Calculated properties

AlTm2Si2 (Immm, orthorhombic)
functional: PBE
remark: 4f moments left out
magnetization M: 0.00 μB/atom

Cr2ZnO2Cl4 (Cm, monoclinic)
functional: r2SCAN+rVV10
remark: the magnetic order is undecided
magnetization M: 0.67 μB/atom

EuNaPO4 (P3m1, trigonal)
functional: r2SCAN+rVV10
V/N: 12.6 Å³/atom

AlY2Ge2 (Immm, orthorhombic)
functional: a learned potential, on slabs that it relaxed and DFT didn't
mean surface energy γ of the equilibrium morphology (slabs relaxed by ML force field, not by DFT): 1.30 J/m²
relative area of the predominant {hkl} family on the equilibrium crystal shape (ECS), from MLIP-optimized slabs without DFT reoptimization: 32 %
Wulff shape flatness (MLIP-relaxed slabs, no DFT relaxation): 1.14
Wulff shape elongation (MLIP-relaxed slabs, no DFT relaxation): 1.19
Wulff shape sphericity (MLIP-relaxed slabs, no DFT relaxation): 0.95